Simulation summary

TASK on r²SCAN geometries run on InAs (F-43m) with Ti on 3.12% of the In sites (5.6×10²⁰ cm⁻³), periodic array of neutral dopants, at the undoped r2SCAN+rVV10 lattice, site symmetry -42m, no spin-orbit coupling (remark: not checked against measurements; another form is close in energy, and other methods may prefer it) finished: percentage contribution of titanium to the conduction band minimum (CBM) = 0.5 %, CBM exchange splitting ΔEex (minority − majority) = 0.020 eV